Simulation summary

- LaCuPI (space group R-3m): r²SCAN with spin–orbit coupling valence-band spin splitting Δ_v 0.00 meV, linear-in-k valence-band spin-splitting parameter 0.00 eV Å, spin-splitting energy ΔE (CB) 0.00 meV, SOC-induced spin-splitting parameter α (conduction band) 0.00 eV Å
- ordered WSe0.5S1.5 (space group P-6m2): r²SCAN with spin–orbit coupling valence-band spin splitting Δ_v 420 meV, spin-splitting energy ΔE (CB) 3 meV
- K3Sr2BiO6 (space group C2/m): r²SCAN with spin–orbit coupling valence-band spin splitting Δ_v 0.00 meV, linear-in-k valence-band spin-splitting parameter 0.00 eV Å, spin-splitting energy ΔE (CB) 0.00 meV, SOC-induced spin-splitting parameter α (conduction band) 0.00 eV Å
- Sr2InSbTe5 (space group Cmc21): r²SCAN with spin–orbit coupling valence-band spin splitting Δ_v 67 meV, spin-splitting energy ΔE (CB) 14 meV, SOC-induced spin-splitting parameter α (conduction band) 0.70 eV Å